Calculated properties

At the PBEsol on HSE06 geometries level, a Mg-for-Zr substitution complexed with a Ti-for-Zr substitution in monoclinic ZrO2 (charge -1, spin 1/2, about C1 symmetry, nucleus: O with 3 Zr at 2.03 to 2.18 Å, 2.93 Å from the atom with the most spin) (remark: this charge is never the stable one) shows an isotropic ¹⁷O hyperfine coupling a of -2.33 MHz, an axial ¹⁷O hyperfine coupling b (A∥ = a + 2b) of -6.27 MHz, a quadrupole coupling eQVzz/h of ¹⁷O of -0.89 MHz and a net spin on the atom (in its Voronoi cell) of 0.039 electrons. According to DFT-HSE06, Zr on Al's site next to Zr on Al's site in alpha-Al2O3 in R-3c (charge +1, spin 1/2, about D3 symmetry, nucleus: O with 4 Al at 1.84 to 1.97 Å, 4.32 Å from the atom with the most spin, mean of 6 alike) has an isotropic ¹⁷O hyperfine coupling a of -0.93 MHz, an axial ¹⁷O hyperfine coupling b (A∥ = a + 2b) of -0.17 MHz, a quadrupole coupling eQVzz/h of ¹⁷O of 2.19 MHz, a field-gradient asymmetry η of 0.24 and a net spin on the atom (in its Voronoi cell) of 0.001 electrons. According to PBEsol on HSE06 geometries, C on O's site next to Mg on Hf's site in HfO2 in Pca21 (charge +1, spin 1/2, on the O site with 3 Hf at a mean 2.10 Å, about C1 symmetry, nucleus: O with 1 C at 1.41 Å, 2 Hf at 2.16 to 2.32 Å and 1 Mg at 2.34 Å, 1.41 Å from the atom with the most spin) (remark: the electron may be partly the host's own) has an isotropic ¹⁷O hyperfine coupling a of -5.19 MHz, an axial ¹⁷O hyperfine coupling b (A∥ = a + 2b) of -13.6 MHz, a quadrupole coupling eQVzz/h of ¹⁷O of -7.19 MHz and a net spin on the atom (in its Voronoi cell) of 0.084 electrons.